We ran optPBE-vdW on a (110) film of WIr2Al (approximately 10 Å thick, with Ag on the outermost Al sites) and found that its work function is 5.2 eV. When the (11-20) CoNi3Cu2 surface in P3m1 (film thickness 7.4 Å) is calculated with DFT-r2SCAN, the work function is 4.3 eV.